According to ωB97M-V/SMD//B3LYP-D4, the hydrolysis of the Si–N linkage of the Si(NH2)2-NH moiety in a ring-shaped silicon nitride model cluster, Si(NH2)2NH(SiH2NH)3, in water with H3O⁺ acting as the acid (3 further explicit waters, etchant at 1 mol/L, associative path) (remark: this method missed its lab check; probably overstates the barrier, as another protonated group would leave first; ωB97M-V's Si-N barriers are far below those from measured etch rates) has a gas-phase electronic part of the Gibbs energy barrier at 25 °C of 66.1 kJ/mol, a continuum solvation part of the Gibbs energy barrier at 25 °C of 14.9 kJ/mol, a zero-point part of the Gibbs energy barrier at 25 °C of -15.1 kJ/mol, a thermal enthalpy part of the Gibbs energy barrier at 25 °C of -2.7 kJ/mol and an entropic (-TΔS) part of the Gibbs energy barrier at 25 °C of 6.1 kJ/mol.
According to ωB97M-V/SMD//B3LYP-D4, aqueous HF2⁻ etching of the Si–Si bond in Si(OH)3-SiH2BH3⁻, a cluster model of B-doped Si (3 further explicit waters, etchant at 1 mol/L, associative path) (remark: this method missed its lab check; continuum solvation is poor at so high a charge) has a gas-phase electronic part of the Gibbs energy barrier at 25 °C of 199.7 kJ/mol, a continuum solvation part of the Gibbs energy barrier at 25 °C of -147.4 kJ/mol, a zero-point part of the Gibbs energy barrier at 25 °C of 14.0 kJ/mol, a thermal enthalpy part of the Gibbs energy barrier at 25 °C of -5.1 kJ/mol and an entropic (-TΔS) part of the Gibbs energy barrier at 25 °C of 63.7 kJ/mol.